We ran GGA-PBEsol on Ti3NbSi2 [No. 67] and found that its DOS within ~0.4 eV of E_F is 0.627 states/eV per atom and its energy relative to the ordered Fmm2 structure is 7.866 meV/atom.